Computed values

[ωB97M-V/C-PCM//B3LYP-D4] cleavage of the Ge–Sn bond by aqueous F⁻ in the Ge(OH)3-SnH3 cluster model of GeSn, 3 further explicit waters, etchant at 1 mol/L, associative path (remark: this method missed its lab check): G(Int3) − G(separated reactants) at 25 °C (Int3: bond cleaved, new group on the centre) = 58.7 kJ/mol, TS4 Gibbs energy ΔG referenced to the separate reactants at 25 °C (transfer of hydrogen) = 78.6 kJ/mol, ΔG of the product complex vs. separated reactants (25 °C) = 8.4 kJ/mol
[LAK ΔSCF on r2SCAN geometries] amorphous oxide with a metal composition of In:Ga:Zn = 5:1:6, In atom (neighbours O at 2.11, 2.15, 2.16, 2.17, 2.25 and 2.29 Å; nearest metal Zn at 2.95 Å), defect-free, quenched sample 2 (remark: not checked against measurements; a learned potential made the glass): In 3d core-level binding energy shift relative to the In average in the defect-free film = -0.06 eV
[PBE0-D3(BJ)] gaseous PMe: R(P-C), central atom-ligand = 1.833 Å, intrinsic atomic orbital (IAO) charge of the central P atom = 0.14 e, atoms-in-molecules (AIM) charge of the central P atom = 0.49 e
[r2SCAN+rVV10//rev-vdW-DF2] CH3CH* → CH3* + CH* step on Si-terminated RhSi(011), MnP prototype, with b < a < c (remark: the same calculation in rev-vdW-DF2 missed its lab check): energy barrier for the surface reaction from the adsorbed initial state = 2.05 eV
[rev-vdW-DF2] CH3CH2CHCH2* dissociation to CH3CHCHCH2* + H* at the (0001) surface of ruthenium: stretched C-H bond length in the TS geometry (bond breaking) = 1.43 Å, abs(ν_imag) at the TS, rigid slab = 735 cm⁻¹, q_ads(TS), net Bader charge = -0.25 e, ZPVE correction to the forward barrier height = -0.10 eV
[ωB97M-V//r2SCAN+rVV10] benzene adsorbed on Si0.5Ge0.5(100)-(2×1), with one H on each dimer atom, coverage 0.82 per nm², intact (remark: not checked against measurements; one random arrangement of the alloy): energy of adsorption, negative when adsorption is favorable = -0.35 eV
[B2GP-PLYP-D3(BJ)//ωB97X-D3(BJ)] gaseous GaMe(nPr), name: methyl(propyl)gallium (remark: not checked against measurements): first vertical ionization energy = 6.75 eV, adiabatic ionization energy (AIE) = 5.70 eV, EA (vertical) = 0.52 eV, adiabatic electron affinity Eea = 0.98 eV, first VDE of the corresponding monoanion = 1.27 eV
[LAK on r2SCAN geometries] a-In-Ga-O (cation ratio In:Ga = 3:1), O atom (bonded to 3 In and 1 Ga; 2.85 Å from the defect) at an O vacancy holding two H (charge 0; as two H on metals; the missing O was bonded to 1 In and 2 Ga; nearest metals Ga at 1.9 Å, Ga at 2.0 Å, In at 2.3 Å, In at 3.2 Å and Ga at 3.2 Å) (remark: such values missed their lab check; a learned potential made the glass): NQCC C_Q for ¹⁷O = -1.32 MHz
[LAK + a wind-force scattering model] Rh (space group Fm-3m), jump of one solute W atom into a neighboring Rh vacancy, 2.69 Å jump with fractional vector 0, 0.5, 0.5 (remark: the same calculation in r2SCAN missed its lab check; its sign is often wrong in transition metals): electromigration wind-force coefficient K, Z*_wind × ρ, with j parallel to the jump vector (negative = force in the direction of electron flow) = 112 μΩ cm
[rev-vdW-DF2//r2SCAN+rVV10] HfF4(100), reaction Hf* + F* + CH4(g) → Hf(CH3)* + HF(g) at a top Hf atom (originally bonded to 6 F), 1.52 nm² cell (remark: not checked against measurements): ΔE of ligand uptake = 2.30 eV
[RPBE//rev-vdW-DF2] reaction MoCp(CO)2(NO)* → MoCp(CO)2* + NO* on Mo(110) precovered with 1.7 (Cp) per nm², 1.75 nm² cell (remark: the barrier may be too high, as the path starts above the reactants' lowest state): transition-state energy relative to the gas-phase reactant = -2.57 eV
[r2SCAN+rVV10//PBE0-D3(BJ)] the gas-phase reaction Al(C2H5)F2 → AlHF2 + C2H4 (remark: the same calculation in ωB97M-V missed its lab check on main-group barriers): single-step activation enthalpy at 298 K = 144.6 kJ/mol
[r2SCAN+rVV10] free-standing (101) slab of polar orthorhombic (Pca21) Hf0.5Zr0.5O2 with 8 cation layers, polar axis c, Hf and Zr in alternate planes, with 2 × (O replaced by 2 F) on each face per 37 Å² cell (remark: not checked against measurements; it may have no barrier to the lower form; only metastable): mean bond length of F bound to 3 cations (inside the film) = 2.24 Å, mean Bader charge of F bound to 3 cations (inside the film) = -0.80 e
[hybrid DFT (HSE06)] HfO2/SiO2 on Si(001), added P atom (bonded to 1 O at 1.66 Å and 2 Si at 2.27 to 2.29 Å; 0.5 Å into the Si from the Si/SiO2 interface at the channel's upper face) at a Si dangling bond (backed by two Si and one O) with P in place of the Si (charge 0; 0.5 Å into the Si from the Si/SiO2 interface at the channel's upper face) in a stack (remark: one small model of the interface): net charge on P from ground-state IAO population analysis = 0.34 e
[harmonic transition-state theory on r2SCAN+rVV10//rev-vdW-DF2] elementary step acac* + NH3* -> Hacac* + NH2* on the Ir(111) surface, Hacac: acetylacetone (enol), acac: acetylacetonate (remark: the same calculation in rev-vdW-DF2 missed its lab check on barriers): log10(kf/s⁻¹) at 200 °C, per site at unit coverages = 1.4, log10(kf/s⁻¹) at 300 °C, per site at unit coverages = 3.2, log10(kf/s⁻¹) at 400 °C, per site at unit coverages = 4.4, log10(k_rev/s⁻¹) at 300 °C, per site at unit coverages = 7.4
[r2SCAN on r2SCAN+rVV10 geometries] hydroxylated monoclinic ZrO2(-111), with 4.5 bridging OH per nm², surface Zr atom (bonded to 7 O; 1.6 Å below the adsorbate-free surface's top heavy atom) beside reacted H2S (split into SH (on Zr) and H (on O)), coverage 0.75 per nm² (remark: other products may be lower): initial-state Bader charge of Zr (no core hole) = 2.66 e, Bader atomic charge q(Zr) in the core-hole final state, hole charge counted = 2.72 e
[ωB97M-V//ωB97X-D3(BJ)] metathesis reaction TiI4 + TiCl4 → TiClI3 + TiCl3I in the gas phase (remark: not checked against measurements): TS enthalpy at 298 K relative to separated reactants (singlet pathway, step 2 of 2) = 15.9 kJ/mol
[HSE06 (relaxed in HSE06)] N on O's site in amorphous In-Ga-Zn oxide (In:Ga:Zn = 1:4:1), at an O site originally bonded to Ga at 1.80 Å, Ga at 1.81 Å, Ga at 2.03 Å (remark: a learned potential made the glass; not checked against measurements, and a related check on crystals missed; the RPA puts such levels lower in energy; one site in one model; includes a lasting rearrangement of the glass): trap depth Ec − Et (1+/1−) = 0.65 eV
[ωB97M-V//ωB97X-D3(BJ)] GeCl2I⁺ formation from gaseous GeCl3I⁺ by neutral loss of Cl (remark: not checked against measurements): 0 K dissociation energy = 1.99 eV
[r2SCAN on r2SCAN+rVV10 geometries] bare W(110), O atom (bonded to C, and to 2 W of the surface) of intact adsorbed MeCHO, coverage 0.88 per nm²: initial-state Bader charge of O (no core hole) = -1.13 e, Bader atomic charge q(O) in the core-hole final state, hole charge counted = -0.74 e, change in adsorbate Bader electron population from the ground state to the core-hole state (overestimates electron transfer) = 0.62
[DFT (PBEsol)] NiAl (nickel monoaluminide) (space group Pm-3m), (2 -1 1) facet, unreconstructed, vicinal to Al-ended (100), second lowest-energy edge termination in PBEsol at midway chemical potentials, whose least coordinated atom is Ni with 8 neighbours, with 1 fewer Al atom per period than the crystal and its terraces would have (remark: not checked against measurements): E_surf (chemical potentials midway between the pure elements' limits) = 2.19 J/m²
[RPBE on rescaled rev-vdW-DF2 geometries] Ru replacing one Ni atom at a depth of 3.8 Å in Ni-terminated δ-Ni2Si(100), axes b < a < c (remark: the same calculation in rev-vdW-DF2 missed its lab check on pure metals; the clean slab may be magnetic): E_f(Ru_Ni) vs. solid Ru and FM bulk Ni = 0.34 eV
[ωB97M-V/SMD//B3LYP-D4 with 12 explicit outer waters plus a DLPNO-CCSD(T) correction found without them] reaction [SiO(OH)3]⁻ + H4SiO4 ⇌ [Si(H2SiO4)(OH)3]⁻ + H2O in aqueous solution, ligand, in any protonation state: silicate (remark: not checked against measurements, and ωB97M-V/SMD's mean absolute error on binding constants is 1.8 log units): logarithmic equilibrium constant log K at 25 °C = 2.3
[transition-state theory on r2SCAN+rVV10] a-SiO2 with a surface OH coverage of 4.1 per nm², bis(ethylcyclopentadienyl)ruthenium adsorbed on a full inhibitor layer of 1,3-dimethylimidazol-2-ylidene (bound by IMe + H* → C5H9N2*; 0.7 per nm²), 1.45 nm² cell (remark: not checked against measurements; one patch of a glass that a learned potential made; the slab has a lower form; with estimated vibrations): activation energy for molecular desorption from the Arrhenius equation at 250 °C = 1.01 eV, log10(ν_des / s⁻¹) for desorption of the intact molecule at 250 °C = 18.2, 150 °C rate constant for desorption as the intact molecule, as log10(k/s⁻¹) = 6.2, 250 °C rate constant for desorption as the intact molecule, as log10(k/s⁻¹) = 8.6, 350 °C rate constant for desorption as the intact molecule, as log10(k/s⁻¹) = 10.1